Computed values

[r²SCAN+U] NiTiTeO6 (space group P42nm): mass density = 5.67 g/cm^3, formation energy with respect to competing phases = -28 meV/atom
[r²SCAN] Co3Al4 (space group R-3m): mass density = 5.32 g/cm^3, formation energy with respect to competing phases = 99 meV/atom, cohesive energy per atom = 4.47 eV/atom, N(EF) = 0.66 per eV per atom
[r²SCAN] GaSnO3 (space group P-31m): mass density = 5.32 g/cm^3, formation energy with respect to competing phases = 145 meV/atom, cohesive energy per atom = 4.62 eV/atom
[r²SCAN] SrGa2As2 (space group P2/m): mass density = 5.13 g/cm^3, formation energy with respect to competing phases = -21 meV/atom, cohesive energy per atom = 3.43 eV/atom [observed: density 5.175 g/cm³ (monoclinic, 200 K, X-ray density)]
[r²SCAN] Zr2TcCo (space group Fm-3m): mass density = 8.25 g/cm^3, formation energy with respect to competing phases = -12 meV/atom, cohesive energy per atom = 5.98 eV/atom, N(EF) = 0.43 per eV per atom
[r²SCAN] Y3Mg5 (space group Cmmm): mass density = 3.04 g/cm^3, formation energy with respect to competing phases = 22 meV/atom, cohesive energy per atom = 2.70 eV/atom, N(EF) = 0.69 per eV per atom
[r²SCAN+rVV10] Bi5Nb3O15 (space group Pnc2): mass density = 8.03 g/cm^3, formation energy with respect to competing phases = 14 meV/atom, cohesive energy per atom = 5.42 eV/atom
[r²SCAN] MnPdF6 (space group R-3): mass density = 4.70 g/cm^3, formation energy with respect to competing phases = -55 meV/atom, cohesive energy per atom = 3.79 eV/atom
[r²SCAN+U+rVV10] FeN3O3Cl (space group P63mc): mass density = 2.29 g/cm^3, formation energy with respect to competing phases = 497 meV/atom
[r²SCAN+rVV10] SrGdBi (space group I4/mmm): mass density = 7.26 g/cm^3, formation energy with respect to competing phases = 9 meV/atom, cohesive energy per atom = 3.82 eV/atom, N(EF) = 0.53 per eV per atom
[r²SCAN] Zr2Nb2C3N (space group R-3m): mass density = 7.31 g/cm^3, formation energy with respect to competing phases = 6 meV/atom, cohesive energy per atom = 7.57 eV/atom, N(EF) = 0.31 per eV per atom
[r²SCAN] Li2CdGe (space group Fm-3m): mass density = 5.07 g/cm^3, formation energy with respect to competing phases = 77 meV/atom, N(EF) = 0.32 per eV per atom